Relaxed structures from a DFT study of an ordered monolayer of the phosphonic acid C18H39O3P (R-PO(OH)2 → RPO3H* + H*, R = octadecyl, H* on a surface anion) on bare hexagonal La2O3(0001)

They can include metastable forms, forms that only their symmetry keeps from distorting, and reference structures, such as a clean host or a free molecule. Many lattices were held, and may come from another functional. Learned potentials proposed many of the starting structures, and made any amorphous part.

A slab (36 C, 78 H, 12 La, 24 O and 2 P atoms), relaxed in rev-vdW-DF2 with the first 15 atoms held:
152
Lattice="-5.893 -3.4023 0 0 -6.8046 0 0 0 54" pbc="T T F"
O -1.966 -5.671 1
O -3.93 -2.269 1
O -0.001 -2.269 1
La -3.93 -4.537 1.603
La -0.001 -4.537 1.603
La -1.965 -1.135 1.603
O -3.931 -6.804 3.106
O -0.002 -6.804 3.106
O -1.966 -3.402 3.106
La -1.969 -5.674 4.585
La -3.933 -2.271 4.585
La -0.005 -2.271 4.585
O -3.933 -4.539 5.241
O -0.004 -4.539 5.241
O -1.968 -1.137 5.241
O -1.902 -5.67 6.997
O -3.96 -9.049 7.069
O -0.044 -2.319 7.084
La -1.996 -7.908 7.673
La -3.925 -4.598 7.694
La -0.018 -4.521 7.763
O -5.742 -3.331 9.11
O -3.545 -6.793 9.218
O -2.408 -3.715 9.303
H -0.21 -0.667 9.688
H -1.534 -2.541 9.944
O -1.379 -1.632 10.41
La -3.942 -8.93 10.64
O -0.027 -4.423 10.745
La -2.075 -5.627 10.808
O -4.222 -4.392 11.593
La -0.061 -2.629 12.256
H -3.806 -4.127 12.449
O -3.652 -6.791 12.81
O -1.602 -4.607 12.942
O -3.028 -2.363 12.962
O -1.227 -7.402 13.136
P -2.693 -7.783 13.539
H -0.661 -6.446 14.23
P -1.351 -4.427 14.449
O -0.538 -3.161 14.675
O -0.52 -5.698 14.921
H -3.489 -5.308 14.944
H -3.479 -3.55 14.928
C -2.935 -4.427 15.312
C -2.682 -7.774 15.365
H -1.995 -1.806 15.589
H -2.129 -6.877 15.67
H -4.665 -7.066 15.819
H -4.52 -8.792 15.852
C -3.991 -7.876 16.133
C -2.909 -4.419 16.843
H -4.848 -5.353 16.991
H -4.905 -3.605 16.973
H -2.329 -5.28 17.221
H -2.379 -3.52 17.205
C -4.34 -4.457 17.388
C -3.864 -7.835 17.662
H -5.798 -8.754 17.912
H -5.839 -7.006 17.892
H -3.264 -8.686 18.031
H -3.322 -6.929 17.986
C -5.263 -7.863 18.288
H -0.55 -6.998 18.939
C -4.453 -4.441 18.911
H -0.522 -1.946 18.953
H -3.912 -5.305 19.338
H -3.943 -3.548 19.315
C -0.019 -1.058 19.376
C -5.33 -7.847 19.816
H -1.401 -5.341 19.907
H -1.42 -3.589 19.899
H -4.784 -8.714 20.228
H -4.806 -6.958 20.209
C -0.883 -4.457 20.322
H -2.186 -6.987 20.881
H -2.176 -1.936 20.886
C -0.202 -1.048 20.893
H -5.577 -5.322 21.334
H -5.589 -3.566 21.321
C -1.671 -1.055 21.322
C -1.038 -4.453 21.844
H -3.014 -5.333 21.863
H -3.018 -3.58 21.864
H -0.517 -5.327 22.273
C -2.501 -4.456 22.296
H -0.522 -3.572 22.267
H -3.852 -8.73 22.826
C -1.871 -7.858 22.838
H -3.848 -6.976 22.833
C -3.339 -7.856 23.267
H -1.359 -6.981 23.274
H -1.361 -1.93 23.277
H -4.672 -5.324 23.807
C -2.689 -4.458 23.814
H -4.663 -3.571 23.817
H -2.18 -5.337 24.248
C -4.156 -4.453 24.248
H -2.173 -3.583 24.251
H -5.521 -8.723 24.775
C -3.535 -7.861 24.784
H -5.507 -6.969 24.789
C -5.002 -7.853 25.218
H -3.017 -6.99 25.224
H -3.029 -1.939 25.216
H -0.431 -6.966 25.768
C -4.354 -4.46 25.766
H -0.449 -1.915 25.751
H -3.851 -5.345 26.197
C -5.822 -4.45 26.196
H -3.835 -3.591 26.209
C -5.194 -7.864 26.735
H -1.29 -5.316 26.728
H -1.27 -3.563 26.745
H -4.692 -8.75 27.163
H -4.672 -6.996 27.178
C -0.768 -4.449 27.171
H -2.094 -6.965 27.718
H -2.115 -1.914 27.702
C -0.125 -1.06 27.713
H -5.518 -5.35 28.14
C -1.593 -1.047 28.146
H -5.496 -3.596 28.158
H -2.947 -5.316 28.679
C -0.959 -4.461 28.69
H -2.928 -3.564 28.694
H -0.457 -5.348 29.115
C -2.426 -4.449 29.124
H -0.436 -3.595 29.132
H -3.779 -8.721 29.647
H -3.762 -6.968 29.66
C -1.791 -1.058 29.664
C -3.261 -7.853 30.091
H -1.274 -6.994 30.109
H -1.29 -1.944 30.093
H -4.609 -5.321 30.601
C -2.629 -4.46 30.641
H -4.597 -3.57 30.609
H -2.129 -5.344 31.074
C -4.103 -4.451 31.054
H -2.115 -3.59 31.088
C -3.459 -7.862 31.609
H -5.462 -8.738 31.653
H -5.453 -6.966 31.665
C -4.926 -7.857 32.04
H -2.941 -6.991 32.046
H -2.95 -1.94 32.034
C -4.331 -4.456 32.565
H -5.407 -4.451 32.808
H -3.889 -5.347 33.037
H -3.879 -3.574 33.044
H -5.026 -7.864 33.137

A slab (36 C, 78 H, 12 La, 24 O and 2 P atoms), relaxed in rev-vdW-DF2 with the first 15 atoms held:
152
Lattice="-5.893 -3.4023 0 0 -6.8046 0 0 0 54" pbc="T T F"
O -1.966 -5.671 1
O -3.93 -2.269 1
O -0.001 -2.269 1
La -3.93 -4.537 1.603
La -0.001 -4.537 1.603
La -1.965 -1.135 1.603
O -3.931 -6.804 3.106
O -0.002 -6.804 3.106
O -1.966 -3.402 3.106
La -1.969 -5.674 4.585
La -3.933 -2.271 4.585
La -0.005 -2.271 4.585
O -3.933 -4.539 5.241
O -0.004 -4.539 5.241
O -1.968 -1.137 5.241
O -1.929 -5.687 6.995
O -0.072 -2.288 7.049
O -3.911 -9.06 7.09
La -1.975 -7.881 7.706
La -3.945 -4.619 7.696
La -0.008 -4.506 7.712
O -5.702 -10.046 9.046
O -3.868 -6.828 9.145
O -2.376 -3.884 9.407
H -0.294 -0.396 9.735
La -3.771 -8.971 10.469
O -1.587 -1.161 10.51
La -2.325 -5.658 10.933
O -0.01 -4.647 11.325
O -4.469 -4.237 11.564
H -5.756 -8.424 12.224
La -0.407 -2.274 12.225
H -3.993 -4.082 12.417
O -3.427 -8.773 12.947
O -2.049 -4.23 12.925
O -4.013 -6.357 13.071
O -1.591 -7.075 13.222
P -3.073 -7.445 13.636
H -1.086 -6.095 14.262
P -1.77 -4.046 14.434
O -0.935 -2.789 14.628
O -0.928 -5.307 14.911
H -3.874 -4.952 14.945
H -3.911 -3.196 14.923
C -3.345 -4.056 15.316
C -3.04 -7.489 15.456
H -2.38 -1.529 15.71
H -5.017 -6.715 15.827
H -2.478 -6.592 15.755
H -4.923 -8.443 15.895
C -4.376 -7.538 16.18
C -3.341 -4.049 16.848
H -5.35 -3.255 16.943
H -5.275 -5.002 16.965
H -2.762 -4.909 17.232
H -2.825 -3.149 17.226
C -4.783 -4.101 17.37
C -4.294 -7.478 17.708
H -0.34 -4.991 17.914
H -0.379 -3.243 17.887
H -3.759 -6.569 18.035
H -3.704 -8.325 18.102
C -5.706 -7.501 18.299
H -1.027 -6.641 18.891
C -4.926 -4.081 18.891
H -0.996 -1.588 18.912
H -4.391 -4.942 19.331
H -4.426 -3.185 19.302
C -0.499 -0.698 19.337
C -5.802 -7.482 19.824
H -1.871 -4.983 19.887
H -1.896 -3.23 19.875
H -5.259 -8.347 20.246
H -5.286 -6.591 20.224
C -1.361 -4.097 20.307
H -2.686 -6.628 20.833
H -2.671 -1.577 20.839
C -0.698 -0.684 20.854
C -2.17 -7.499 21.276
H -0.199 -6.601 21.282
H -0.181 -1.551 21.302
H -3.506 -4.975 21.833
C -1.532 -4.089 21.827
H -3.515 -3.222 21.832
H -1.012 -4.961 22.262
C -2.998 -4.096 22.268
H -1.023 -3.207 22.253
H -4.354 -8.376 22.781
C -2.376 -7.496 22.793
H -4.358 -6.623 22.784
C -3.846 -7.499 23.22
H -1.869 -6.617 23.23
H -1.864 -1.566 23.234
H -5.173 -4.969 23.772
C -3.192 -4.096 23.785
H -5.17 -3.216 23.778
H -2.683 -4.974 24.222
C -4.661 -4.095 24.213
H -2.68 -3.22 24.222
C -4.042 -7.502 24.738
H -0.133 -4.966 24.735
H -0.124 -3.213 24.743
H -3.534 -8.382 25.172
C -5.509 -7.496 25.174
H -3.526 -6.629 25.176
H -0.943 -6.612 25.722
C -4.863 -4.1 25.729
H -0.955 -1.561 25.712
H -4.359 -4.982 26.164
H -4.348 -3.228 26.172
C -0.44 -0.69 26.155
C -5.701 -7.502 26.692
H -1.794 -4.961 26.688
H -1.78 -3.207 26.7
H -5.195 -8.385 27.123
H -5.181 -6.632 27.131
C -1.274 -4.091 27.129
H -2.611 -6.608 27.67
H -2.626 -1.556 27.658
C -0.64 -0.697 27.672
C -2.108 -7.492 28.101
H -0.121 -6.632 28.115
H -0.137 -1.581 28.104
H -3.454 -4.958 28.635
C -1.468 -4.1 28.648
H -3.437 -3.205 28.646
H -0.964 -4.984 29.077
C -2.936 -4.089 29.079
H -0.947 -3.231 29.089
H -4.296 -8.36 29.601
C -2.309 -7.501 29.619
H -4.281 -6.607 29.611
C -3.779 -7.491 30.044
H -1.792 -6.631 30.063
H -1.808 -1.581 30.05
H -5.123 -4.959 30.555
C -3.142 -4.097 30.596
H -5.11 -3.208 30.559
H -2.643 -4.98 31.032
C -4.616 -4.088 31.006
H -2.63 -3.227 31.043
C -3.977 -7.498 31.562
H -0.087 -4.974 31.606
H -0.08 -3.202 31.617
H -3.468 -8.378 31.988
C -5.445 -7.494 31.993
H -3.461 -6.626 31.998
C -4.845 -4.091 32.518
H -0.028 -0.682 32.761
H -4.403 -4.981 32.99
H -4.392 -3.208 32.995
H -5.545 -7.5 33.09

A slab (36 C, 78 H, 12 La, 24 O and 2 P atoms), relaxed in rev-vdW-DF2 with the first 15 atoms held:
152
Lattice="-5.893 -3.4023 0 0 -6.8046 0 0 0 54" pbc="T T F"
O -1.966 -5.671 1
O -3.93 -2.269 1
O -0.001 -2.269 1
La -3.93 -4.537 1.603
La -0.001 -4.537 1.603
La -1.965 -1.135 1.603
O -3.931 -6.804 3.106
O -0.002 -6.804 3.106
O -1.966 -3.402 3.106
La -1.969 -5.674 4.585
La -3.933 -2.271 4.585
La -0.005 -2.271 4.585
O -3.933 -4.539 5.241
O -0.004 -4.539 5.241
O -1.968 -1.137 5.241
O -1.948 -5.657 7.004
O -3.896 -2.258 7.03
O -0.039 -2.301 7.077
La -5.885 -7.976 7.698
La -1.976 -7.873 7.691
La -3.984 -4.578 7.716
O -5.664 -10.022 9.093
O -3.66 -6.842 9.249
O -2.254 -3.708 9.277
H -1.645 -3.053 9.72
H -0.545 -0.891 9.896
O -1.297 -1.444 10.366
La -4.045 -8.922 10.624
La -2.068 -5.761 10.973
O -0.161 -4.534 11.096
O -4.127 -4.406 11.626
La -0.009 -2.554 12.218
O -3.64 -7.062 12.504
H -3.664 -4.146 12.468
O -2.701 -2.497 12.779
O -1.2 -7.39 13.165
P -2.654 -7.896 13.394
O -2.065 -4.906 13.455
H -0.415 -6.534 14.161
O -0.305 -3.29 14.466
P -1.121 -4.58 14.599
O -0.055 -5.772 14.736
C -3.154 -7.811 15.132
H -3.897 -8.62 15.247
H -3.739 -6.878 15.226
H -1.437 -1.984 16.047
H -1.362 -7.056 16.116
C -2.06 -7.899 16.208
C -1.989 -4.516 16.185
H -2.658 -3.64 16.174
H -2.639 -5.399 16.273
H -0.285 -5.313 17.239
H -0.342 -3.558 17.209
C -0.977 -4.455 17.331
C -2.643 -7.905 17.629
H -3.313 -7.031 17.763
H -3.295 -1.986 17.767
H -0.905 -7.001 18.539
H -0.879 -1.944 18.553
C -1.581 -4.463 18.732
C -1.547 -1.079 18.702
H -2.227 -5.348 18.862
H -2.241 -3.591 18.873
H -5.711 -8.743 19.612
H -5.71 -6.988 19.614
C -0.473 -4.463 19.781
C -2.045 -7.879 20.153
H -2.699 -7 20.322
H -2.691 -1.957 20.332
H -0.24 -1.936 20.972
H -0.249 -0.187 20.965
C -0.947 -4.465 21.23
C -0.889 -1.065 21.161
H -1.589 -5.343 21.415
H -1.589 -3.588 21.418
H -5.02 -8.747 21.991
H -5.018 -6.991 21.99
C -5.662 -7.868 22.2
C -1.3 -1.062 22.639
H -1.938 -6.987 22.85
H -1.938 -1.943 22.852
H -5.348 -5.338 23.353
H -5.349 -3.589 23.351
C -0.088 -1.061 23.579
C -0.159 -4.464 23.674
H -0.79 -5.341 23.896
H -0.791 -3.587 23.892
H -4.197 -6.984 24.347
H -4.194 -8.74 24.35
C -4.828 -7.863 24.587
C -0.423 -1.059 25.074
H -1.052 -6.984 25.316
H -1.05 -1.94 25.319
H -4.441 -5.334 25.71
H -4.443 -3.583 25.705
C -5.065 -4.458 25.96
C -5.156 -7.86 26.077
H -5.777 -8.738 26.323
H -5.781 -6.984 26.319
H -3.278 -6.977 26.684
H -3.275 -1.929 26.688
C -3.9 -7.856 26.945
C -5.345 -4.455 27.465
H -0.069 -1.933 27.733
H -0.073 -0.174 27.727
H -3.449 -5.324 28.044
H -3.454 -3.573 28.039
C -4.067 -4.45 28.31
C -4.179 -7.852 28.446
H -4.793 -8.73 28.711
H -4.798 -6.977 28.706
H -2.286 -6.966 29.005
H -2.281 -1.919 29.01
C -2.9 -7.846 29.282
C -4.31 -4.447 29.821
H -4.921 -5.327 30.102
H -4.924 -3.568 30.098
H -2.404 -5.319 30.357
H -2.407 -3.567 30.351
C -3.015 -4.443 30.636
C -3.146 -7.843 30.789
H -3.756 -8.72 31.064
H -3.758 -6.966 31.061
H -1.242 -6.962 31.323
H -1.241 -1.914 31.326
C -1.854 -7.84 31.607
C -3.225 -4.438 32.152
H -3.832 -5.316 32.447
H -3.832 -3.558 32.441
H -1.308 -5.313 32.641
H -1.309 -3.56 32.638
C -1.911 -4.436 32.935
C -2.084 -7.838 33.119
H -2.694 -6.961 33.395
H -2.694 -1.91 33.397
H -0.176 -1.909 33.642
H -0.177 -0.155 33.641
C -0.787 -1.032 33.93
C -2.086 -4.434 34.453
H -2.687 -5.31 34.756
H -2.685 -3.555 34.753
H -0.152 -5.316 34.935
H -0.151 -3.552 34.934
C -0.751 -4.434 35.197
C -0.998 -1.032 35.446
H -1.601 -6.958 35.732
H -1.601 -1.91 35.733
H -4.971 -5.321 36
H -4.97 -3.547 35.998
C -5.581 -4.433 36.235
H -0.887 -4.433 36.291
H -5.763 -4.432 37.321

A slab (36 C, 78 H, 16 La, 30 O and 2 P atoms), relaxed in rev-vdW-DF2 with the first 20 atoms held:
162
Lattice="-7.8573 0 0 0 -6.8046 0 0 0 54" pbc="T T F"
O -5.894 -5.671 1
O -1.966 -5.671 1
O -3.93 -2.268 1
O -0.001 -2.268 1
La -3.93 -4.537 1.603
La -0.001 -4.537 1.603
La -5.894 -1.135 1.603
La -1.965 -1.135 1.603
O -5.895 -3.402 3.106
O -1.966 -3.402 3.106
O -3.931 0 3.106
O -0.002 0 3.106
La -5.898 -5.674 4.585
La -1.969 -5.674 4.585
La -3.933 -2.271 4.585
La -0.005 -2.271 4.585
O -3.933 -4.539 5.241
O -0.004 -4.539 5.241
O -5.897 -1.137 5.241
O -1.969 -1.137 5.241
O -3.951 -2.302 6.981
O -0.006 -2.32 7.019
O -5.858 -5.642 7.09
O -1.989 -5.617 7.114
La -7.839 -4.544 7.705
La -2.022 -1.15 7.714
La -5.88 -1.129 7.664
La -3.928 -4.472 7.76
O -5.986 -3.164 8.998
O -7.854 -0.455 9.057
O -2.128 -3.135 9.343
O -3.589 -0.235 9.443
H -7.837 -6.441 9.658
H -5.478 -3.655 9.759
O -0.028 -4.964 10.285
La -0.094 -2.531 10.565
O -4.532 -4.253 10.787
La -2.383 -5.462 10.914
La -3.711 -2.034 11.166
O -6.06 -1.224 11.447
O -1.531 -0.851 11.575
La -6.193 -5.572 11.904
O -1.851 -3.463 12.392
H -6.168 -1.479 12.398
H -1.362 -0.688 12.53
O -3.876 -6.296 12.67
O -7.226 -3.465 12.79
O -0.719 -5.561 13.17
P -0.733 -4.035 13.327
O -4.006 -1.784 13.662
P -4.392 -0.326 13.92
O -5.909 -0.051 13.982
H -7.744 -1.608 14.515
H -3.86 -4.313 15.016
C -0.849 -3.498 15.033
H -1.598 -1.477 14.974
C -0.65 -1.986 15.216
H -2.567 -6.434 15.293
C -3.663 -6.448 15.421
H -0.041 -4.062 15.537
H -1.801 -3.844 15.461
H -5.283 -5.039 15.766
C -4.178 -5.046 15.783
H -7.242 -6.522 16.061
H -3.892 -0.359 16.232
C -0.192 -1.631 16.634
H -1.028 -6.445 16.715
H -3.291 -2.549 16.683
H -7.074 -2.124 16.818
C -0.043 -0.125 16.851
C -3.68 -4.615 17.169
H -2.61 -4.882 17.275
H -4.895 -2.822 17.364
H -0.893 -2.053 17.38
C -3.832 -3.122 17.46
H -6.681 -4.573 17.708
H -4.206 -5.205 17.944
C -7.361 -6.562 18.232
H -0.477 -4.634 18.327
H -2.667 -0.736 18.332
H -6.343 -0.18 18.355
C -7.319 -5.054 18.476
C -3.303 -2.74 18.844
H -2.275 -3.137 18.959
H -4.307 -0.825 18.986
H -0.125 -0.236 19.015
C -3.284 -1.234 19.106
H -6.227 -2.649 19.341
H -3.905 -3.245 19.624
C -6.817 -4.665 19.866
H -2.077 -5.676 19.96
H -5.787 -5.051 20.006
H -0.006 -2.776 19.986
C -6.831 -3.158 20.116
C -2.749 -0.862 20.489
H -3.722 -5.737 20.598
H -7.433 -5.172 20.634
H -1.73 -1.282 20.611
C -2.706 -6.158 20.734
H -5.702 -0.759 20.965
H -3.368 -1.346 21.268
C -6.316 -2.766 21.5
H -1.538 -3.78 21.59
H -5.287 -3.159 21.632
H -7.339 -0.863 21.614
C -6.312 -1.257 21.744
C -2.186 -5.777 22.12
H -3.182 -3.86 22.228
H -1.165 -6.187 22.256
H -6.927 -3.264 22.277
C -2.161 -4.269 22.364
H -5.156 -5.671 22.59
H -2.809 -6.266 22.895
C -5.791 -0.867 23.126
H -6.796 -5.759 23.235
H -1.012 -1.881 23.221
H -4.766 -1.27 23.258
C -5.773 -6.162 23.367
C -1.644 -3.885 23.751
H -0.621 -4.289 23.885
H -2.651 -1.973 23.873
H -6.407 -1.357 23.905
C -1.626 -2.376 23.999
H -4.614 -3.776 24.221
H -2.263 -4.378 24.524
C -5.251 -5.777 24.751
H -0.473 -6.794 24.865
H -4.228 -6.184 24.881
H -6.251 -3.863 24.873
C -5.229 -4.27 24.999
C -1.099 -1.997 25.383
H -5.869 -6.269 25.527
H -0.074 -2.399 25.505
H -2.108 -0.088 25.522
C -1.083 -0.491 25.642
H -4.07 -1.887 25.866
H -1.709 -2.498 26.158
C -4.699 -3.894 26.382
H -7.785 -4.91 26.526
H -3.675 -4.299 26.503
H -5.702 -1.982 26.532
C -4.677 -2.389 26.644
C -0.551 -0.118 27.026
H -7.381 -0.515 27.14
H -1.568 -5.018 27.171
H -5.311 -4.393 27.158
C -0.542 -5.419 27.294
H -3.533 -6.789 27.527
H -1.156 -0.625 27.801
C -4.135 -2.023 28.025
H -3.109 -2.424 28.126
H -7.255 -3.02 28.191
H -5.15 -0.107 28.247
C -4.128 -0.517 28.286
C -0.023 -5.052 28.685
H -6.859 -5.457 28.81
H -4.737 -2.534 28.8
C -0.011 -3.545 28.941
H -1.029 -3.127 28.883
H -3.707 -0.274 29.275
H -0.645 -5.557 29.448
H -7.464 -3.303 29.937

A slab (36 C, 78 H, 16 La, 30 O and 2 P atoms), relaxed in rev-vdW-DF2 with the first 20 atoms held:
162
Lattice="-7.8573 0 0 0 -6.8046 0 0 0 54" pbc="T T F"
O -5.894 -5.671 1
O -1.966 -5.671 1
O -3.93 -2.268 1
O -0.001 -2.268 1
La -3.93 -4.537 1.603
La -0.001 -4.537 1.603
La -5.894 -1.135 1.603
La -1.965 -1.135 1.603
O -5.895 -3.402 3.106
O -1.966 -3.402 3.106
O -3.931 0 3.106
O -0.002 0 3.106
La -5.898 -5.674 4.585
La -1.969 -5.674 4.585
La -3.933 -2.271 4.585
La -0.005 -2.271 4.585
O -3.933 -4.539 5.241
O -0.004 -4.539 5.241
O -5.897 -1.137 5.241
O -1.969 -1.137 5.241
O -5.913 -5.675 6.95
O -1.981 -5.734 7.079
O -0.04 -2.275 7.093
O -3.868 -2.192 7.092
La -7.854 -4.604 7.709
La -4.005 -4.532 7.652
La -5.935 -1.112 7.711
La -1.901 -1.125 7.787
O -7.593 -6.568 9.111
O -5.623 -3.391 9.118
O -2.382 -3.731 9.289
O -4.268 -6.692 9.473
H -1.498 -3.477 9.705
H -7.011 -3.373 9.893
O -0.015 -3.754 10.31
La -4.089 -2.221 10.626
O -1.922 -1.3 10.611
La -6.145 -5.702 10.795
La -2.287 -5.806 10.92
O -4.197 -4.453 11.536
O -6.086 -1.253 11.689
La -0.436 -2.088 12.172
O -0.232 -6.326 12.382
H -4.193 -4.243 12.501
H -5.567 -1.483 12.513
O -3.524 -6.781 12.743
O -1.518 -4.26 12.895
O -6.847 -4.199 12.964
O -4.126 -2.353 13.17
P -0.237 -5.04 13.29
P -3.365 -1.144 13.764
O -1.884 -1.444 14.051
C -0.231 -5.518 15.016
H -5.286 -0.521 15.018
H -0.848 -6.431 15.082
H -3.575 -5.427 15.235
H -7.045 -5.798 15.252
H -7.521 -2.647 15.33
C -4.226 -0.679 15.299
H -1.722 -4.067 15.589
C -3.654 -6.242 15.98
C -0.753 -4.435 15.968
H -4.207 -1.558 15.97
H -2.624 -6.466 16.309
C -7.713 -3.229 16.252
H -6.721 -3.563 16.615
H -5.494 -5.516 16.877
H -0.966 -4.925 16.934
H -1.49 -1.973 16.865
H -3.714 -3.721 16.977
H -7.324 -0.485 16.981
C -4.454 -5.735 17.186
C -0.539 -2.343 17.296
C -3.818 -4.478 17.781
C -7.587 -1.159 17.816
H -4.525 -6.528 17.955
H -2.785 -4.716 18.098
H -0.826 -2.977 18.159
H -6.625 -1.514 18.235
H -1.474 -0.057 18.47
H -7.382 -5.269 18.627
H -3.718 -1.877 18.619
H -5.585 -3.584 18.668
C -0.499 -0.382 18.888
C -4.551 -3.843 18.961
C -7.618 -5.972 19.449
C -3.831 -2.589 19.462
H -0.753 -1.07 19.719
H -4.644 -4.575 19.786
H -2.798 -2.857 19.76
H -6.639 -6.291 19.857
H -1.541 -4.947 20.136
H -7.513 -3.289 20.247
H -3.646 -6.744 20.253
H -5.554 -1.605 20.328
C -0.549 -5.239 20.535
C -4.524 -1.884 20.626
C -7.693 -4 21.077
C -3.78 -0.636 21.104
H -0.759 -5.937 21.369
H -6.688 -4.288 21.445
H -2.757 -0.918 21.422
H -4.64 -2.59 21.471
H -1.604 -3.002 21.832
H -5.504 -6.42 21.923
H -3.568 -4.783 21.911
H -7.573 -1.334 21.894
C -4.488 -6.715 22.249
C -0.597 -3.289 22.196
C -7.732 -2.049 22.725
C -3.741 -5.48 22.754
H -0.772 -3.997 23.029
H -2.734 -5.777 23.107
H -6.718 -2.336 23.067
H -4.64 -0.615 23.091
H -7.609 -6.188 23.55
H -5.484 -4.449 23.515
H -1.627 -1.061 23.53
H -3.55 -2.817 23.575
C -4.481 -4.751 23.876
C -0.61 -1.346 23.866
C -3.746 -3.52 24.408
C -7.737 -0.105 24.381
H -4.665 -5.456 24.71
H -0.761 -2.058 24.7
H -6.711 -0.386 24.69
H -2.748 -3.82 24.786
H -5.513 -2.506 25.135
H -7.636 -4.243 25.186
H -3.615 -0.848 25.237
H -1.621 -5.958 25.251
C -0.586 -6.218 25.548
C -4.514 -2.798 25.515
C -7.722 -4.959 26.027
C -3.801 -1.562 26.063
H -6.681 -5.216 26.303
H -4.709 -3.507 26.343
H -2.8 -1.852 26.438
H -0.687 -0.123 26.392
H -7.59 -2.309 26.807
H -5.583 -0.581 26.803
H -3.708 -5.699 26.897
H -1.591 -4.018 26.938
C -0.546 -4.269 27.209
C -4.578 -0.859 27.177
C -3.881 -6.418 27.722
C -7.678 -3.002 27.665
H -6.64 -3.26 27.946
H -4.753 -1.569 28.008
H -2.875 -6.691 28.096
H -0.619 -4.978 28.058
H -5.667 -5.452 28.463
H -3.778 -3.748 28.574
H -1.536 -1.999 28.572
C -4.663 -5.725 28.839
C -0.504 -2.291 28.832
H -7.816 -1.378 29.122
C -3.955 -4.482 29.378
H -4.833 -6.444 29.662
H -0.56 -2.946 29.717
H -2.973 -4.741 29.805
H -4.544 -3.984 30.164

A slab (36 C, 78 H, 20 La, 36 O and 2 P atoms), relaxed in rev-vdW-DF2 with the first 25 atoms held:
172
Lattice="-9.8216 3.4023 0 0 -6.8046 0 0 0 54" pbc="T T F"
O -1.966 -5.671 1
O -7.859 -2.269 1
O -3.93 -2.269 1
O -0.001 -2.269 1
O -5.894 1.134 1
La -3.93 -4.537 1.603
La -0.001 -4.537 1.603
La -5.894 -1.135 1.603
La -1.965 -1.135 1.603
La -7.858 2.267 1.603
O -5.895 -3.402 3.106
O -1.966 -3.402 3.106
O -7.859 0 3.106
O -3.931 0 3.106
O -0.002 0 3.106
La -1.969 -5.674 4.585
La -7.862 -2.271 4.585
La -3.933 -2.271 4.585
La -0.005 -2.271 4.585
La -5.898 1.131 4.585
O -3.933 -4.539 5.241
O -0.004 -4.539 5.241
O -5.897 -1.137 5.241
O -1.968 -1.137 5.241
O -7.861 2.265 5.241
O -7.882 -2.314 6.984
O -2.026 -5.696 7.078
O -3.838 -2.334 7.079
O -9.796 1.195 7.128
O -5.916 1.213 7.06
La -5.909 -1.139 7.63
La -0.035 -4.554 7.711
La -7.851 2.315 7.734
La -3.959 -4.564 7.773
La -1.961 -1.116 7.762
O -4.109 -0.251 8.965
O -7.889 -0.379 9.133
O -9.67 -3.073 9.334
O -5.822 -2.877 9.29
O -1.626 -3.556 9.402
H -7.639 0.433 9.694
H -4.082 0.463 9.676
O -7.582 1.865 10.382
O -4.023 -4.902 10.464
La -7.755 -2.445 10.633
La -3.88 -2.366 10.631
O -2.071 -0.944 10.571
La -0.133 -2.166 10.862
La -1.705 -5.542 11.052
O -9.396 -0.978 11.711
O -5.759 -0.989 11.784
La -5.826 1.456 11.861
O -2.106 -3.258 12.384
O -9.724 3.106 12.502
H -5.749 -1.512 12.618
H -9.187 -0.709 12.632
O -7.23 -3.444 12.872
O -4.557 -3.342 12.912
O -8.312 1.117 13.222
O -3.126 -5.405 13.272
P -3.161 -3.868 13.361
P -8.518 2.635 13.371
H -8.102 -1.706 14.401
H -2.276 -1.256 14.359
C -2.809 -3.259 15.022
H -3.915 -1.383 15.009
C -8.743 -3.679 15.091
C -2.875 -1.73 15.159
H -1.793 -3.617 15.266
C -8.521 -2.167 15.312
H -9.737 2.788 15.425
H -9.487 -1.664 15.493
H -3.502 -3.758 15.724
H -6.849 0.015 15.709
H -7.999 2.539 15.659
H -1.812 -6.119 15.777
H -6.601 -2.413 16.26
C -7.553 -1.882 16.462
C -2.351 -1.27 16.524
C -7.271 -0.395 16.649
H -1.343 -1.703 16.673
C -2.262 0.25 16.689
H -3.281 0.682 16.749
H -8.228 0.143 16.803
H -5.609 1.81 17.079
H -0.819 -4.219 17.162
H -2.976 -1.7 17.331
H -7.95 -2.312 17.403
H -5.366 -0.62 17.659
C -6.329 -0.094 17.814
H -0.443 -6.619 17.855
C -1.443 -6.145 17.918
C -6.072 1.4 18
C -1.265 -4.635 18.085
H -7.041 1.925 18.109
H -2.256 -4.15 18.184
H -9.565 1.057 18.438
H -4.534 -3.149 18.457
H -6.755 -0.512 18.748
H -1.91 0.241 18.832
H -4.206 1.229 19.09
H -9.22 -1.338 19.177
C -5.186 1.732 19.2
C -0.381 -4.239 19.27
C -4.972 -3.571 19.384
C -0.169 -2.728 19.387
H -5.955 -3.073 19.504
H -1.15 -2.226 19.497
H -8.461 -3.822 19.708
H -3.449 -1.294 19.809
H -5.639 1.309 20.119
H -0.825 -4.622 20.21
H -8.094 0.586 20.427
H -3.092 -3.712 20.45
C -9.077 1.081 20.544
C -4.077 -3.218 20.571
C -3.873 -1.713 20.743
C -8.876 2.593 20.659
H -0.039 -0.316 20.78
H -4.857 -1.222 20.872
H -7.354 -1.89 21.007
H -2.353 0.581 21.155
H -4.512 -3.64 21.499
H -9.495 0.696 21.495
H -6.972 -4.292 21.69
C -7.96 -3.807 21.815
H -1.977 -1.835 21.783
C -2.964 -1.35 21.917
C -7.769 -2.296 21.95
H -8.757 -1.811 22.076
C -2.77 0.156 22.09
H -3.756 0.641 22.225
H -6.238 0.018 22.33
H -1.261 -4.342 22.51
H -8.372 2.596 22.762
H -3.381 -1.776 22.851
H -5.873 -2.391 22.989
C -6.859 -1.905 23.115
H -0.867 0.045 23.115
C -6.666 -0.396 23.266
C -1.856 0.521 23.26
C -1.672 -4.776 23.443
H -7.654 0.091 23.383
H -2.661 -4.299 23.584
H -5.156 -4.885 23.696
H -0.184 -2.466 23.857
H -7.276 -2.313 24.057
H -2.264 0.086 24.193
H -4.778 -0.494 24.323
C -5.77 -0.017 24.446
H -9.591 -1.487 24.468
C -0.758 -4.412 24.613
C -5.591 1.49 24.62
H -6.583 1.967 24.736
C -0.57 -2.906 24.798
H -1.554 -2.429 24.971
H -4.127 -2.968 25.087
H -8.879 2.828 25.206
H -6.196 -0.443 25.376
H -1.167 -4.846 25.547
H -3.715 -5.408 25.691
C -4.711 -4.942 25.814
H -8.461 0.383 25.764
C -9.445 0.854 25.945
C -4.558 -3.432 25.991
C -9.27 2.362 26.126
H -5.536 -2.954 26.169
H -0.412 -0.554 26.353
H -5.142 1.423 26.732
H -3.901 -3.183 26.839
H -0.004 -2.994 26.883
H -8.572 2.597 26.944
